Simulation summary

hybrid DFT (HSE06) gives Al vacancy in Mg3Al2Si3O12 (Ia-3d) a transition level above valence band (-1/-3) of 1.97 eV and a transition level below conduction band (-1/-3) of 5.08 eV.